When Br2 Se2 Zr1 in No. 2 is calculated with r²SCAN+rVV10, the closest Se–Se contact distance is 2.32 Å and the Zr–Br nearest-neighbor distance is 2.72 Å.
When W3MnIr4 in I4/mmm is calculated with r2SCAN, the Mn-site V_zz is 4.22 ×10²¹ V/m², the EFG asymmetry parameter η at the Mn site is 0.11, the magnitude of e²qQ/h at the Mn site is 33.6 MHz and the Mn NQR frequency ν_NQR (highest line) is 10.1 MHz.